Q: What does PBE give for a thin film exposing the (001) face of indium monotelluride (approximately 9 Å thick, with Ga on the outermost In sites) (remark: doubtful)?
A: The work function φ is 4.42 eV.

Q: What does PBEsol give for a neutral antimony vacancy defect in a sheet of aluminum antimonide (36 atoms per supercell) (remark: doubtful)?
A: The work function φ is 4.10 eV.

Task: estimate the PBE result for Hf2Zr2AuCu(100) (C2/m) (22.5 Å thick film).
Answer: work function φ 3.90 eV

Task: estimate the PBE result for Pt2SSe2Te(010) (Cm) (7.6 Å thick film).
Answer: work function φ 5.00 eV

Q: What does PBE give for the (111) surface of LiAu3 (Pm-3m) (4.6 Å film)?
A: The work function φ is 4.82 eV.

Q: What does PBE give for Si3CGe2(11-20) (P3m1) (9.1 Å thick film)?
A: The work function φ is 4.49 eV.

Task: estimate the PBEsol result for TiNbRu4Al2(10-10) (R-3m) (6.2 Å thick film).
Answer: work function φ 4.30 eV

Q: What does r²SCAN give for a thin film exposing the (010) face of Ba3Al2Si2 (approximately 10 Å thick, with Ca on the outermost Ba sites)?
A: The work function φ is 2.83 eV.

Q: What does PBE give for the (111) surface of PdRu3 (Pm-3m) (17.5 Å film)?
A: The work function φ is 5.03 eV.

Task: estimate the PBE result for orthorhombic iron ditelluride(001) (3.9 Å thick film) (remark: doubtful).
Answer: work function φ 4.62 eV

Q: What does PBE give for VMoN2(10-10) (P-3m1) (9.6 Å thick film)?
A: The work function φ is 4.31 eV.

Q: What does PBEsol give for a sheet of TaS2?
A: The work function φ is 5.16 eV.